DFT results

1. MgSc₂HfN₄ (P2/m), +3% uniaxial deformation along [100]: DFT-r2SCAN lowest zone-center optical phonon frequency (negative if imaginary) 104.9 cm⁻¹
2. aluminum monoxycarbide (P-4m2): PET-OMat-S (machine-learned potential) lowest zone-center optical phonon frequency (negative if imaginary) 299.9 cm⁻¹, direction-averaged lattice contribution to the thermal conductivity at 300 K 45.91 W/(m K), 300 K lattice thermal conductivity (LTC) transverse to the c axis 51.83 W/(m K), phonon thermal conductivity along the c-axis at 300 K 34.05 W/(m K), isotopically pure lattice thermal conductivity κ_pure at 300 K, averaged over x, y and z 45.99 W/(m K)
3. ordered In₀.₇₅Al₀.₂₅As (Pm), at the lattice parameters of In₃AlSb₄: DFT-r2SCAN lowest zone-center optical phonon frequency (negative if imaginary) 51.76 cm⁻¹
4. MgSc2In (Pmmm): HSE12s lowest zone-center optical phonon frequency (negative if imaginary) 119.7 cm⁻¹
5. LaBN₂ (R-3m): PET-MAD-S 1.6 (machine-learned potential) lowest zone-center optical phonon frequency (negative if imaginary) 207.1 cm⁻¹, direction-averaged lattice contribution to the thermal conductivity at 300 K 17.20 W/(m K), 300 K lattice thermal conductivity (LTC) transverse to the c axis 17.30 W/(m K), phonon thermal conductivity along the c-axis at 300 K 16.99 W/(m K), isotopically pure lattice thermal conductivity κ_pure at 300 K, averaged over x, y and z 17.27 W/(m K)
6. Zr₈LiPdAg₂ (I4/mmm): PET-OMat-S (machine-learned potential) lowest zone-center optical phonon frequency (negative if imaginary) 68.74 cm⁻¹
7. La₂ScSi₂ (Immm): DFT-PBEsol lowest zone-center optical phonon frequency (negative if imaginary) 96.78 cm⁻¹, dimensionless electron–phonon coupling λel-ph 0.354, mean free path le of conduction electrons at 300 K 3.764 nm
8. hexagonal GST-147 (P-3m1): DFT (LDA) lowest zone-center optical phonon frequency (negative if imaginary) 21.29 cm⁻¹
9. Ca₂AsPS₆ (R3), -1% isotropic strain within the (0001) plane: rVV10 lowest zone-center optical phonon frequency (negative if imaginary) 42.43 cm⁻¹
10. ordered Ga₀.₇₅Al₀.₂₅P₀.₂₅As₀.₇₅ (Pmm2), -3% isotropic strain within the (001) plane: DFT-PBEsol lowest zone-center optical phonon frequency (negative if imaginary) 64.17 cm⁻¹
11. 1T-TaSe2 (P-3m1), +1% uniaxial strain along [1-100]: r2SCAN+D3(BJ) lowest zone-center optical phonon frequency (negative if imaginary) 152.5 cm⁻¹
12. MoSi2-type Au₂Al (I4/mmm), (001) plane strained biaxially by +1%, remaining dimensions unchanged: MACE-MPA-0 (machine-learned potential) lowest zone-center optical phonon frequency (negative if imaginary) 79.25 cm⁻¹
13. L12 ZrAl3 (Pm-3m), at 3 GPa: DFT-HSE06 lowest zone-center optical phonon frequency (negative if imaginary) 228.3 cm⁻¹
14. CaCdC₄N₄S₄ (C2): DFT-HSE06 lowest zone-center optical phonon frequency (negative if imaginary) 42.34 cm⁻¹
15. ordered AlAs₀.₂Sb₀.₈ (R3m): PET-MAD-S 1.6 (machine-learned potential) lowest zone-center optical phonon frequency (negative if imaginary) 38.25 cm⁻¹, direction-averaged lattice contribution to the thermal conductivity at 300 K 31.04 W/(m K), 300 K lattice thermal conductivity (LTC) transverse to the c axis 34.10 W/(m K), isotopically pure lattice thermal conductivity κ_pure at 300 K, averaged over x, y and z 31.64 W/(m K)
16. Ba2IrZnO6 (Fm-3m), at 12 GPa: DFT-r2SCAN (remark: not the ground state) lowest zone-center optical phonon frequency (negative if imaginary) 136.7 cm⁻¹
17. Mg4SnTe5 (Immm): DFT-r2SCAN lowest zone-center optical phonon frequency (negative if imaginary) 51.61 cm⁻¹
18. Lu2BiSbO6 (R3): DFT-r2SCAN lowest zone-center optical phonon frequency (negative if imaginary) 41.40 cm⁻¹, mean clamped-ion dielectric constant 4.024, direction-averaged n(0) 2.006, signed birefringence (nε − nω) -0.053
19. Ti₂CuGe (P4/mmm), (001) plane strained biaxially by +1%, remaining dimensions unchanged: PET-OMat-S (machine-learned potential) lowest zone-center optical phonon frequency (negative if imaginary) 113.3 cm⁻¹
20. Ba2MnZn2P2O2 (I4/mmm), on the lattice of Ba2MnZn2As2O2: PET-OMat-S (machine-learned potential) lowest zone-center optical phonon frequency (negative if imaginary) 53.91 cm⁻¹
21. CsKGeCl6 (F-43m): LDA+SOC lowest zone-center optical phonon frequency (negative if imaginary) 45.74 cm⁻¹
22. AgSc₂AsSe₂ (I-4m2), +2% uniaxial deformation along [100]: DFT-r2SCAN lowest zone-center optical phonon frequency (negative if imaginary) 29.59 cm⁻¹, mean clamped-ion dielectric constant 6.902, direction-averaged n(0) 2.627
23. ordered In₀.₅Ga₀.₂₅Al₀.₂₅P (I-42m): DFT-PBEsol lowest zone-center optical phonon frequency (negative if imaginary) 83.50 cm⁻¹, direction-averaged lattice contribution to the thermal conductivity at 300 K 36.22 W/(m K), 300 K lattice thermal conductivity (LTC) transverse to the c axis 37.94 W/(m K), phonon thermal conductivity along the c-axis at 300 K 32.76 W/(m K), isotopically pure lattice thermal conductivity κ_pure at 300 K, averaged over x, y and z 36.61 W/(m K)
24. Tl₃Ga₃SeS₂Te₃ (P1), at 1 gigapascals: rVV10 lowest zone-center optical phonon frequency (negative if imaginary) 26.74 cm⁻¹